{"formula": "TaAs", "sg": "Fm-3m", "xc": "PBE", "remark": "doubtful: it includes the strain energy of another functional's geometry", "total-energy difference E − E_I41md [meV/atom]": 570.2}
{"formula": "RuTiHf2N4", "sg": "Pmmm, orthorhombic", "xc": "LDA", "remark": "doubtful: it includes the strain energy of another functional's geometry", "heat of formation [eV atom⁻¹]": -1.49}
{"formula": "ZrGe3O8", "sg": "C222, orthorhombic", "case": "under biaxial strain of +1% in the (001) plane", "xc": "GLLB-SC", "m_h* (harmonic average over directions) [m_0]": 3.371}
{"formula": "YLaF6", "sg": "P2/m, monoclinic", "xc": "PBE", "calculated minimum vertical band gap [eV]": 6.606}
{"formula": "Zn3SeTe2", "sg": "P3m1, trigonal", "xc": "vdW-DF-cx", "calculated electronic band gap [eV]": 0.85}
{"formula": "B2Te5", "sg": "I4/m, tetragonal", "xc": "PBEsol", "remark": "doubtful", "ε_∞ (isotropic average)": 18.10, "direction-averaged n(0)": 4.254}
{"formula": "Zn3CaO4", "sg": "Pm, monoclinic", "xc": "MACE-MPA-0 (machine-learned potential)", "remark": "without LO-TO splitting", "highest-frequency Γ mode without LO–TO splitting [cm-1]": 516}
{"formula": "OsBC", "sg": "P-6m2, hexagonal", "xc": "PBE", "remark": "without LO-TO splitting", "highest-frequency Γ mode without LO–TO splitting [cm-1]": 1189}